K₂CaMgBi₂ (P4̄m2) by HSE06 => calculated energy band gap 1.2 eV